At the Boltzmann equation in r²SCAN+U level, tetragonal CuSiBO$_4$ [I$\bar{4}$] (temperature: 300) shows a directionally averaged κ$_L$ at room temperature (BTE, r2SCAN+U) of 8.33 W/m·K, a lattice thermal conductivity along the least conductive direction at room temperature (r2SCAN+U) of 8.20 W/m·K, a ratio of maximum to minimum directional lattice thermal conductivity at room temperature from the Boltzmann transport equation with r2SCAN+U of 1.02, an average phonon linewidth-to-frequency ratio at room temperature from the Boltzmann transport equation with r2SCAN+U of 1.98 % and a coherence fraction κ$_C$/κ$_L$ at room temperature (r2SCAN+U, BTE) of 3.29 %. According to Boltzmann equation in r²SCAN+U+rVV10, CaTiCl6 [R-3] (temperature: 300, grain: 20) has a directionally averaged κ$_L$ at room temperature (BTE, r2SCAN+U) of 1.72 W/m·K, a lattice thermal conductivity along the least conductive direction at room temperature (BTE, r2SCAN+U) of 1.67 W/m·K, a ratio of maximum to minimum directional lattice thermal conductivity at room temperature from the Boltzmann transport equation with r2SCAN+U of 1.08, an average phonon linewidth-to-frequency ratio at room temperature from the Boltzmann transport equation with r2SCAN+U of 4.33 %, a coherence fraction κ$_C$/κ$_L$ at room temperature (r2SCAN+U, BTE) of 17.55 % and an orientationally averaged lattice contribution to the thermal conductivity for a crystallite size of 20 nm at room temperature (vdW-corrected r2SCAN+U) of 1.1 W/m·K. At the Boltzmann equation in r²SCAN+U level, monoclinic Ni$_2$VO$_4$F [P2$_1$/c] (temperature: 300) (remark: without scattering by spins) shows a directionally averaged κ$_L$ at room temperature (BTE, r2SCAN+U) of 6.41 W/m·K, a lattice thermal conductivity along the least conductive direction at room temperature (BTE, r2SCAN+U) of 5.17 W/m·K and a ratio of maximum to minimum directional lattice thermal conductivity at room temperature from the Boltzmann transport equation with r2SCAN+U of 1.53. According to Boltzmann equation in r²SCAN+U, monoclinic KFePtO$_4$ [P2$_1$/m] (temperature: 300) (remark: without scattering by spins) has a directionally averaged κ$_L$ at room temperature (BTE, r2SCAN+U) of 8.54 W/m·K, a lattice thermal conductivity along the least conductive direction at room temperature (r2SCAN+U) of 2.69 W/m·K and a lattice thermal conductivity anisotropy κ$_{max}$/κ$_{min}$ at room temperature (r2SCAN+U) of 5.5. According to Boltzmann equation in r²SCAN+U, monoclinic MgMoO$_4$ (magnesium molybdate) [P2$_1$/m] (temperature: 300) has a directionally averaged κ$_L$ at room temperature (BTE, r2SCAN+U) of 2.26 W/m·K, a lattice thermal conductivity along the least conductive direction at room temperature (BTE, r2SCAN+U) of 1.86 W/m·K, a ratio of maximum to minimum directional lattice thermal conductivity at room temperature from the Boltzmann transport equation with r2SCAN+U of 1.53, a mean phonon Γ/ω (r2SCAN+U, 300 K) of 2.5 % and a proportion of κ$_{lat}$ carried by intermode tunnelling at room temperature calculated with r2SCAN+U of 26 %. At the Boltzmann equation in r²SCAN+U+rVV10 level, trigonal CsNi$_2$CoO$_6$ [P$\bar{3}$1m] (temperature: 300) shows a directionally averaged κ$_L$ at room temperature (BTE, r2SCAN+U) of 46.15 W/m·K, a lattice thermal conductivity along the least conductive direction at room temperature (BTE, r2SCAN+U) of 2.14 W/m·K, a ratio of maximum to minimum directional lattice thermal conductivity at room temperature from the Boltzmann transport equation with r2SCAN+U of 31.92, an average phonon linewidth-to-frequency ratio at room temperature from the Boltzmann transport equation with r2SCAN+U of 0.62 % and a coherence fraction κ$_C$/κ$_L$ at room temperature (r2SCAN+U, BTE) of 1.63 %. At the Boltzmann equation in r²SCAN+U level, alpha-oxovanadium(IV) sulfate (temperature: 300) (remark: without scattering by spins) shows a directionally averaged κ$_L$ at room temperature (BTE, r2SCAN+U) of 8.45 W/m·K, a lattice thermal conductivity along the least conductive direction at room temperature (r2SCAN+U) of 4.06 W/m·K and a lattice thermal conductivity anisotropy κ$_{max}$/κ$_{min}$ at room temperature (r2SCAN+U) of 2.6. According to Boltzmann equation in r²SCAN+U, tetragonal ordered Hf$_{0.25}$Ti$_{0.75}$O$_2$ [P$\bar{4}$m2] (temperature: 300) has a directionally averaged κ$_L$ at room temperature (BTE, r2SCAN+U) of 4.24 W/m·K, a lattice thermal conductivity along the least conductive direction at room temperature (r2SCAN+U) of 1.60 W/m·K, a lattice thermal conductivity anisotropy κ$_{max}$/κ$_{min}$ at room temperature (r2SCAN+U) of 3.5, a mean phonon Γ/ω (r2SCAN+U, 300 K) of 5.5 % and a coherence fraction κ$_C$/κ$_L$ at room temperature (r2SCAN+U, BTE) of 19.06 %. According to Boltzmann equation in r²SCAN+U, KAlV3O8 [Cm] (temperature: 300) (remark: without scattering by spins) has a directionally averaged κ$_L$ at room temperature (BTE, r2SCAN+U) of 5.99 W/m·K, a lattice thermal conductivity along the least conductive direction at room temperature (r2SCAN+U) of 3.86 W/m·K and a lattice thermal conductivity anisotropy κ$_{max}$/κ$_{min}$ at room temperature (r2SCAN+U) of 2.5. According to Boltzmann equation in r²SCAN+U, orthorhombic Na$_2$NiO$_2$ [Immm] (temperature: 300) has a directionally averaged κ$_L$ at room temperature (BTE, r2SCAN+U) of 22.81 W/m·K, a lattice thermal conductivity along the least conductive direction at room temperature (r2SCAN+U) of 9.55 W/m·K, a lattice thermal conductivity anisotropy κ$_{max}$/κ$_{min}$ at room temperature (r2SCAN+U) of 5, a mean phonon Γ/ω (r2SCAN+U, 300 K) of 1.5 % and a coherence fraction κ$_C$/κ$_L$ at room temperature (r2SCAN+U, BTE) of 1.09 %. According to Boltzmann equation in r²SCAN+U, monoclinic LiCuO$_2$ [C2/m] (temperature: 300) has a directionally averaged κ$_L$ at room temperature (BTE, r2SCAN+U) of 15.52 W/m·K, a lattice thermal conductivity along the least conductive direction at room temperature (r2SCAN+U) of 5.80 W/m·K, a lattice thermal conductivity anisotropy κ$_{max}$/κ$_{min}$ at room temperature (r2SCAN+U) of 5.7, a mean phonon Γ/ω (r2SCAN+U, 300 K) of 3.6 % and a coherence fraction κ$_C$/κ$_L$ at room temperature (r2SCAN+U, BTE) of 2.00 %. According to Boltzmann equation in r²SCAN+U, orthorhombic Mg$_3$MnO$_4$ [Cmmm] (temperature: 300) (remark: without scattering by spins) has a directionally averaged κ$_L$ at room temperature (BTE, r2SCAN+U) of 19.38 W/m·K, a lattice thermal conductivity along the least conductive direction at room temperature (r2SCAN+U) of 17 W/m·K and a ratio of maximum to minimum directional lattice thermal conductivity at room temperature from the Boltzmann transport equation with r2SCAN+U of 1.30. At the Boltzmann equation in r²SCAN+U level, delafossite AgFeO2 [R-3m] (temperature: 300, grain: 50) (remark: without scattering by spins) shows a directionally averaged κ$_L$ at room temperature (BTE, r2SCAN+U) of 20.24 W/m·K, a lattice thermal conductivity along the least conductive direction at room temperature (BTE, r2SCAN+U) of 17.09 W/m·K, a ratio of maximum to minimum directional lattice thermal conductivity at room temperature from the Boltzmann transport equation with r2SCAN+U of 1.55 and a κ$_l$,avg at room temperature and grain size d = 50 nm from r²SCAN+U of 10.5 W/m·K. At the Boltzmann equation in r²SCAN+U level, orthorhombic KCuO$_2$ (potassium cuprate(III)) [Cmcm] (temperature: 300) shows a directionally averaged κ$_L$ at room temperature (BTE, r2SCAN+U) of 6.27 W/m·K, a lattice thermal conductivity along the least conductive direction at room temperature (r2SCAN+U) of 2.07 W/m·K, a lattice thermal conductivity anisotropy κ$_{max}$/κ$_{min}$ at room temperature (r2SCAN+U) of 6.4, a mean phonon Γ/ω (r2SCAN+U, 300 K) of 2.5 % and a coherence fraction κ$_C$/κ$_L$ at room temperature (r2SCAN+U, BTE) of 4.08 %. At the Boltzmann equation in r²SCAN+U level, tetragonal Al$_2$WO$_6$ [P4$_2$/mnm] (temperature: 300, grain: 20) shows a directionally averaged κ$_L$ at room temperature (BTE, r2SCAN+U) of 15.30 W/m·K, a lattice thermal conductivity along the least conductive direction at room temperature (BTE, r2SCAN+U) of 14.37 W/m·K, a ratio of maximum to minimum directional lattice thermal conductivity at room temperature from the Boltzmann transport equation with r2SCAN+U of 1.10, an average phonon linewidth-to-frequency ratio at room temperature from the Boltzmann transport equation with r2SCAN+U of 1.30 %, a coherence fraction κ$_C$/κ$_L$ at room temperature (r2SCAN+U, BTE) of 3.72 % and a κ$_l$,avg at room temperature and grain size d = 20 nm from r²SCAN+U of 5.4 W/m·K. At the Boltzmann equation in r²SCAN+U level, orthorhombic CaCo$_2$O$_4$ [Pmmn] (temperature: 300) shows a directionally averaged κ$_L$ at room temperature (BTE, r2SCAN+U) of 29.90 W/m·K, a lattice thermal conductivity along the least conductive direction at room temperature (r2SCAN+U) of 13.47 W/m·K, a lattice thermal conductivity anisotropy κ$_{max}$/κ$_{min}$ at room temperature (r2SCAN+U) of 2.9, a mean phonon Γ/ω (r2SCAN+U, 300 K) of 0.5 % and a coherence fraction κ$_C$/κ$_L$ at room temperature (r2SCAN+U, BTE) of 1.41 %.